According to r2SCAN meta-GGA, Mg3I5Cl in P31m (remark: doubtful: it includes the strain energy of another functional's geometry) has an energy of mixing from MgI2 and MgCl2 in the P-3m1 structure of 18.78 meV/atom.